{"formula": "low-density a-InGaZnO4 (ρ = 5.24 g/cm³)", "case": "H atom (of a hydroxyl; nearest O at 0.973 and 2.14 Å; its O has Ga at 1.89 Å (which has 4 O), Zn at 2.02 Å (4 O)) at interstitial H (charge +1; as a hydroxyl; nearest metals Ga at 2.4 Å, Zn at 2.5 Å, Ga at 2.7 Å, Ga at 3.4 Å and Zn at 3.5 Å)", "xc": "HSE06 on r2SCAN geometries", "remark": "such values missed their lab check, which had only other elements; a learned potential made the glass", "quadrupole coupling C_Q of ²H [MHz]": 0.276, "field-gradient asymmetry η": 0.06}
{"formula": "Al4Ca intermetallic", "sg": "I4/mmm, tetragonal", "case": "interstitial C", "xc": "DFT (r2SCAN)", "remark": "not checked against measurements; may depend on the cell's size", "formation energy relative to that of C's most stable site (extreme Al-rich limit, where a native defect costs no energy) [eV]": 0.00, "formation energy relative to that of C's most stable site (extreme Ca-rich limit, where a native defect costs no energy) [eV]": 0.26, "formation energy relative to that of C's most stable site (chemical potentials midway between their two extremes) [eV]": 0.00}